First-principles data

| crystal | space group | system | theory | remark | result |
|---|---|---|---|---|---|
| trigonal Nb$_{2}$CN | P3m1 | (11-20) surface, 9.8 Å film | PBE | - | density of states within about 0.2 eV of the Fermi level 0.555 states/eV per atom |
| cubic cesium tin(IV) iodide | Fm-3m | (111) surface, 6.7 Å film | PBEsol+D3 | - | calculated band gap 0.50 eV |
| monoclinic TaTiSi$_{4}$ | C2/m | - | LAK | doubtful: it includes the strain energy of another functional's geometry | energy of formation -0.29 eV/atom |
| diamond (carbon) | - | neutral F interstitial ($\mathrm{F_{i}}$), 54-atom cell, from the pure elements | LDA | doubtful: it includes the strain energy of another functional's geometry | defect formation energy 11.46 eV |
| B2 RhAl | Pm-3m | - | PW91 | doubtful | density of states within about 0.4 eV of the Fermi level 0.305 states/eV per atom |
| trigonal W$_{2}$Nb | P-3m1 | (10-10) surface, 3.9 Å film | PET-OMat-S (machine-learned potential) | - | surface energy 3.16 J/m2 |
| CdZn3SeSTe2 | Cm | - | PBE | doubtful | mean electronic relative permittivity 8.185 |
| trigonal magnesium germanium nitride | P3m1 | neutral N vacancy ($\mathrm{V_{N}}$) (next to 3 Ge and 1 Mg), 36-atom cell, from the pure elements | PBE+D3(BJ) | doubtful: it includes the strain energy of another functional's geometry | defect formation energy 2.75 eV |
| monoclinic Zn$_{4}$MgCaAs$_{4}$ | P2/m | substitutional Lu on the Ca site ($\mathrm{Lu_{Ca}}$), 1 in 4 | PET-MAD-S 1.6 (machine-learned potential) | - | substitution energy 0.35 eV |
| zinc-blende AlAs | F-43m | (110) surface, 10.1 Å film | LAK | doubtful: it includes the strain energy of another functional's geometry | surface energy 0.90 J/m2 |
| tetragonal Ni$_{2}$PrB$_{2}$C | I4/mmm | - | r2SCAN | - | density of states within about 0.2 eV of the Fermi level 0.514 states/eV per atom; spin polarisation near the Fermi level 34.39 %; largest spin moment on one atom 1.845 μB |
| monoclinic ZnPtZr$_{4}$ | C2/m | (100) surface, 21.7 Å film | PBEsol | - | mean distance to the nearest neighbour 2.824 Å; distance between the film's outermost nuclei 19.70 Å; shortest distance between two atoms 2.711 Å |